Computed values

gas-phase reaction HfCl3(OMe) → HfCl3 + OMe
functional: a collision-limit estimate on ωB97M-V//PBE0-D3(BJ)
remark: not checked against measurements
log10 of an upper bound on the high-pressure rate constant in s⁻¹ at 200 °C: -37.3
log10 of an upper bound on the high-pressure rate constant in s⁻¹ at 300 °C: -27.5
log10 of an upper bound on the high-pressure rate constant in s⁻¹ at 400 °C: -20.7

C$_{2}$H$_{5}$* dissociation to C$_{2}$H$_{4}$* + H* over O-precovered (10.9 nm⁻²), Al-terminated θ-CuAl$_{2}$(001), 1.46 nm² cell
functional: r2SCAN+rVV10//rev-vdW-DF2
remark: not checked against measurements; the surface itself rearranges; an adsorbed state may be short-lived; the layer rearranges into a higher form than its reference, and a lower one may exist; the layer has a lower arrangement that the search missed; may include a further rebuilding of the surface
energy of reaction with all species adsorbed separately: 0.31 eV